{"compound": "Fe4PdNi7", "space_group": "P-1, No. 2", "system": "neutral nickel vacancy (V_Ni) (site 1 of 4), 24-atom host supercell", "method": "HSE03", "density of states within about 0.4 eV of the Fermi energy [states/eV per atom]": 0.397, "spin polarisation of the electronic states near the Fermi level [%]": -43.98, "net spin magnetisation per cell [Bohr magnetons]": 36.37, "highest spin moment of any atom [Bohr magnetons]": 3.398}
{"compound": "SnSi5C3Ge3", "space_group": "Pmm2, No. 25", "method": "vdW-DF-C09", "density of states within about 0.4 eV of the Fermi energy [states/eV per atom]": 0.104}
{"compound": "TiMo3S8", "space_group": "Pmm2, No. 25", "system": "neutral oxygen interstitial (O_i), 24-atom host supercell", "method": "DFT-PBEsol", "density of states within about 0.4 eV of the Fermi energy [states/eV per atom]": 0.240}
{"compound": "BaIrO3 (barium iridate)", "space_group": "C2/c, No. 15", "system": "lanthanum at the barium position (La_Ba) (10-fold site), 1 in every 6 substituted", "method": "SOGGA", "density of states within about 0.4 eV of the Fermi energy [states/eV per atom]": 0.575}